Simulation summary

We ran AM05 on HfGeSi2O8 in Imm2, No. 44 (+2% equibiaxial strain in (001)) and found that its average electron effective mass is 0.36 mₑ. When WMoTe4 in P-6m2 (+1.2% shear strain between [1-100] and [0001]) is calculated with rev-vdW-DF2 (remark: doubtful), the average electron effective mass is 0.46 mₑ. We ran LDA on BaBiO2Cl in Cmcm, No. 63 (-1% equibiaxial strain in (001)) (remark: doubtful) and found that its average electron effective mass is 0.84 mₑ. When beta-chromium orthophosphate (-3% equibiaxial strain in (001)) is calculated with PBEsol (remark: not the ground state), the average electron effective mass is 1.34 mₑ.